First-principles data

Compound	Symmetry	Functional	Remark	Result
copper chromium selenide Cu4CrSe4	I-42m, tetragonal	r2SCAN meta-GGA	metallic, and in good metals electrons carry most of the heat	K/G 2.55; vl 4.16 km/s; speed of sound (transverse waves) 2.11 km/s; mean sound velocity vm 2.37 km/s; Debye characteristic temperature 262 K; κph,min 0.65 W/m·K
yttrium copper vanadium oxide YCu3V4O12	C2/m, monoclinic	HSE06 hybrid DFT	-	theoretical band gap 0.45 eV